Computed values

(110)-oriented body-centered tetragonal gallium surface, film thickness 6.0 Å by DFT (LDA) (remark: doubtful) -> density of states within about 0.2 eV of the Fermi level 0.445 states/eV per atom
Bi2Sb2S3Te3, neutral S vacancy (V_S) (next to 1 Bi and 2 Sb) in a sheet, 20-atom host supercell by DFT-PBEsol (remark: doubtful) -> ionization potential 4.8 eV
MgPb3S3Se (R3m, no. 160) by DFT-HSE06 -> calculated widest gap near the Fermi level 0.739 eV, calculated gap between filled and empty levels 0.739 eV
W2MoAl8 (C2/m, no. 12), Al-site Hg (Hg_Al) (next to 7 Al and 5 W), 1 out of 24 by DFT-r2SCAN -> substitution energy 2.3 eV